{"compound": "AsCl2Br", "space_group": "P1", "method": "HSE06+D3(BJ)", "remark": "without LO-TO splitting", "top zone-centre optical mode [cm^-1]": 373}